Calculated properties

When AgCuCl6 (R-3, No. 148) is calculated with MS2, the near-Fermi-level density of states (DOS, window half-width ≈ 0.2 eV) is 0.608 states/eV per atom.
We ran HSE06 on YCo2As2 (I4/mmm, No. 139) and found that its near-Fermi-level density of states (DOS, window half-width ≈ 0.2 eV) is 0.257 states/eV per atom, its spin polarisation in the vicinity of the Fermi level is -3.81 % and its highest spin moment of any atom is 1.078 Bohr magnetons.
We ran HSE06 on Nb5Ag3 (Cmm2, No. 35) (on the lattice of W5Ag3) and found that its near-Fermi-level density of states (DOS, window half-width ≈ 0.2 eV) is 0.652 states/eV per atom.
We ran HSE06 on cobalt digermanide (P4_2/mnm, No. 136) and found that its near-Fermi-level density of states (DOS, window half-width ≈ 0.2 eV) is 0.283 states/eV per atom, its Voigt–Reuss–Hill shear modulus is 58.55 GPa, its VRH Young's modulus is 152.1 GPa, its ΔE relative to I4/mcm is 9.53 meV/atom and its Poisson's ratio (Hill) is 0.299.
When KMn2H7 (Cmmm, No. 65) is calculated with PBEsol, the near-Fermi-level density of states (DOS, window half-width ≈ 0.2 eV) is 0.303 states/eV per atom, the spin polarisation in the vicinity of the Fermi level is -45.42 % and the highest spin moment of any atom is 2.423 Bohr magnetons.
We ran HSE06 on ZnCdSb8 (P-1, No. 2) (remark: doubtful) and found that its near-Fermi-level density of states (DOS, window half-width ≈ 0.2 eV) is 0.194 states/eV per atom.
We ran TM on W3Pt (Pm-3n, No. 223) (+1% biaxial strain in the (001) plane) and found that its near-Fermi-level density of states (DOS, window half-width ≈ 0.2 eV) is 0.908 states/eV per atom, its E(ε) − E(0) is 6.615 meV/atom and its average in-plane stress (σ_xx + σ_yy)/2 (tensile > 0) is 6.697 GPa.
We ran PBEsol on Hg2BeTe3 (I4/mmm) and found that its near-Fermi-level density of states (DOS, window half-width ≈ 0.2 eV) is 0.473 states/eV per atom, its Voigt–Reuss–Hill shear modulus is 22.17 GPa, its VRH Young's modulus is 59.22 GPa, its c11 is 93.37 GPa, its c12 is 53.53 GPa and its c13 is 38.27 GPa.
We ran PBEsol on LuCu2Si (Cmcm, No. 63) and found that its near-Fermi-level density of states (DOS, window half-width ≈ 0.2 eV) is 0.415 states/eV per atom.
When Sr2Rh2GeSi (P4mm) (-2% biaxial strain in the (001) plane) is calculated with HSE06, the near-Fermi-level density of states (DOS, window half-width ≈ 0.2 eV) is 0.398 states/eV per atom.
We ran PBEsol on TiNiZn4Cd2 (P4/mmm, No. 123) (on the lattice of MnNiZn4Cd2) and found that its near-Fermi-level density of states (DOS, window half-width ≈ 0.2 eV) is 0.380 states/eV per atom.
When V4ZnC2As (P-6m2, No. 187) (+1.5% uniaxial strain along [11-20], other dimensions held) is calculated with r2SCAN, the near-Fermi-level density of states (DOS, window half-width ≈ 0.2 eV) is 0.530 states/eV per atom, the E(ε) − E(0) is 2.782 meV/atom and the longitudinal stress in uniaxial tension (+) or compression (−) is 4.799 GPa.
When TaNb4CrC3 (Cm, No. 8) is calculated with HSE06, the near-Fermi-level density of states (DOS, window half-width ≈ 0.2 eV) is 0.340 states/eV per atom.
We ran vdW-DF-cx on PdTl2F5 (P4/mmm, No. 123) and found that its near-Fermi-level density of states (DOS, window half-width ≈ 0.2 eV) is 0.067 states/eV per atom.
We ran LDA on NbNi2Si (Fm-3m, No. 225) and found that its near-Fermi-level density of states (DOS, window half-width ≈ 0.2 eV) is 0.502 states/eV per atom and its ⟨v_F⟩ is 4.713 10⁵ m/s.
When Nb5Ni2 (I4/mmm, No. 139) (at 8 GPa) is calculated with r2SCAN+rVV10, the near-Fermi-level density of states (DOS, window half-width ≈ 0.2 eV) is 0.935 states/eV per atom.